First-principles data

CaCu5-type ThIr5(0001)/hexagonal GaS(0001) stack / r2SCAN+rVV10 (remark: this method failed a lab check: work of separation) / W_sep 1.35 J/m^2
cubic LaTe(100)/cubic ZrN(100) stack / r2SCAN+rVV10 / W_sep 1.23 J/m^2 / shortest interfacial contact distance 2.76 Å / contact potential difference V_CPD 0.696 eV
P-3m1 SiTe2(0001) on Fm-3m PbSe(111) / r2SCAN+rVV10 with HSE06 band edges (remark: this method failed a lab check: a barrier's change between two metals on one substrate) / Φ_Bp -0.210 eV
tetragonal AgAuF4(110)/orthorhombic ZrGeTe4(010) stack / r2SCAN+rVV10 / W_sep 0.440 J/m^2 / shortest interfacial contact distance 2.69 Å / interface dipole potential 0.591 eV
β-ThCl4(101)/hexagonal CaIn2P2(0001) stack / r2SCAN+rVV10 / W_sep 0.511 J/m^2 / shortest interfacial contact distance 2.65 Å / interface dipole potential 0.0317 eV
PbWO4(001)/Ni(001) interface / r2SCAN+rVV10 (remark: this method failed a lab check: a work of adhesion's change between two substrates) / W_sep 1.36 J/m^2 / work of adhesion (capped at twice the metal surface energy) 1.36 J/m^2 / contact angle (CA) 122 degrees
cubic BaS(100)/ferroelectric orthorhombic HfO2(100) / r2SCAN+rVV10 with HSE06 band edges / valence band step from the substrate to the film 1.96 eV / conduction band step from the substrate to the film -1.02 eV
NdNiGe3 in Cmmm / r2SCAN meta-GGA / r2SCAN work of adhesion to Ru(0001) 2.49 J/m^2 / r2SCAN interface energy with Ru(0001) 1.64 J/m^2 / r2SCAN wetting ratio with Ru(0001) 0.442
C49-TiSi2/Ge(111) interface / r2SCAN meta-GGA / interfacial energy 0.853 J/m^2
hexagonal GaN(10-10)/orthorhombic PdF4(010) / r2SCAN+rVV10 with HSE06 band edges / valence band step from the substrate to the film 1.09 eV / conduction band step from the substrate to the film 1.33 eV
C15 MgCu2(100)/monoclinic NdS2(100) stack / r2SCAN+rVV10 (remark: this method failed a lab check: work of separation) / W_sep 1.18 J/m^2
cubic C(111)/β-TeO3(10-11) stack, coincidence cell 3 / r2SCAN+rVV10 / shortest interfacial contact distance 1.37 Å
tetragonal AlGaAs2(100) [zincblende (110)]/cubic Ca3BiN(110) stack / r2SCAN+rVV10 / W_sep 0.653 J/m^2 / shortest interfacial contact distance 2.89 Å / interface dipole potential 1.88 eV
monoclinic MoO2(10-1)/hexagonal NbN(10-10) stack / r2SCAN+rVV10 / W_sep 1.61 J/m^2 / shortest interfacial contact distance 2.03 Å / contact potential difference V_CPD -0.866 eV
orthorhombic GeS(100)/rhombohedral CdCN2(01-12) stack, coincidence cell 2 / r2SCAN+rVV10 / W_sep 0.412 J/m^2 / shortest interfacial contact distance 2.69 Å / interface dipole potential 0.0119 eV
P21/c Ba3P14(010) on Fm-3m NaF(100) / r2SCAN+rVV10 / W_sep 0.232 J/m^2 / shortest interfacial contact distance 2.59 Å / interface dipole potential 1.43 eV